| formula | symmetry | functional | remark | energy relative to the P6222 phase [meV atom⁻¹] |
|---|---|---|---|---|
| chromium disilicide | Fm-3m | MACE-MPA-0 (machine-learned potential) | - | 468.1 |
| silicon(IV) selenide | P4$_{2}$/mnm | PBE | - | 133.0 |
| anatase-type tin(IV) oxide | - | PET-OMAD-S (machine-learned potential) | - | -413.7 |
| quartz (silicon(IV) oxide) | P3$_{2}$21 | BKS (force field) | - | -11.43 |
| tetragonal tungsten silicide | - | MACE-MPA-0 (machine-learned potential) | - | -72.00 |
| cadmium difluoride | P4$_{2}$/mnm | PET-MAD-S 1.6 (machine-learned potential) | - | -303.6 |
| lutetium(III) phosphate | P6$_{4}$22 | PBE+D3(BJ) | doubtful: it includes the strain energy of another functional's geometry | -0.02 |